Simulation summary

r²SCAN gives Ag2ZnSiS4 (space group Pc) a density of 4.36 g/cm³, an energy above competing phases of -16 meV/atom and a cohesive energy of 3.56 eV/atom. As measured, Ag2ZnSiS4 (Pc) has a density of 4.366 g/cm³ (monoclinic, calculated from X-ray cell).
r2SCAN+rVV10 gives Sc4Ge2As9 (space group P-3m1) a density of 5.38 g/cm³, a cohesive energy of 4.28 eV/atom and a states at Fermi level of 0.235 per eV per atom.
r²SCAN predicts that the (010) facet of CoPd₅Si₂ (space group P2₁/m, #11) has a work function of 4.3 eV.
r2SCAN+rVV10 predicts that NbVS3 (space group P-1) has a largest atomic moment of 1.95 μB, a magnetisation of 0.00 T, a size of the spin polarisation at Fermi level of 0.00 % and a lead of parallel spins over the best other order of -34 meV per magnetic atom.
r2SCAN+rVV10 gives SiAs₂S₅ (space group P1̄, #2) a volume of 24 Å³/atom.
r²SCAN predicts that TiRu2O6 (space group C2/m) has a density of 6.22 g/cm³, an energy above competing phases of 105 meV/atom, a cohesive energy of 5.61 eV/atom and a states at Fermi level of 0.17 per eV per atom.
r²SCAN gives Ti₇Mo₃Te₁₆ (space group Cm, #8) a shear modulus of 30 GPa and a Young's modulus of 72 GPa.
r²SCAN predicts that Ni₄AlSi₃ (space group Pm, #6) has a formation energy of -0.5 eV/atom.
r2SCAN+rVV10 gives MgNb₂RuSe₆ (space group C2/m, #12) a density of 6.11 g/cm³, an energy above competing phases of 95 meV/atom and a cohesive energy of 4.74 eV/atom.
r2SCAN+rVV10 gives Co₂P (space group Fm3̄m, #225) a net magnetic moment of 0.0 μB/atom.
r2SCAN+rVV10 predicts that CuRuO₅ (space group P2/m, #10) has a density of 5.35 g/cm³, an energy above competing phases of 41 meV/atom, a cohesive energy of 4.34 eV/atom and a states at Fermi level of 0.20 per eV per atom.
r²SCAN predicts that ZrNb₂N₂ (space group P6₃/mmc, #194) has a volume of 13 Å³/atom.
r²SCAN predicts that LaCuSeS (space group Pmmn, #59) has a density of 5.68 g/cm³, an energy above competing phases of 74 meV/atom and a cohesive energy of 4.89 eV/atom.
r²SCAN predicts that CaLa3Mg5 (space group P63/mmc) (remark: the magnetic order is undecided) has a net magnetic moment of 0.2 μB/atom.
r2SCAN+rVV10 predicts that AgCo₂InTe₆ (space group P1, #1) (remark: the magnetic order is undecided) has a largest atomic moment of 1.44 μB, a magnetisation of 0.09 T, a size of the spin polarisation at Fermi level of 89 % and a lead of parallel spins over the best other order of 0.0 meV per magnetic atom.
r²SCAN predicts that clinopyroxene-type LiVO₃ has a formation energy of -2.5 eV/atom.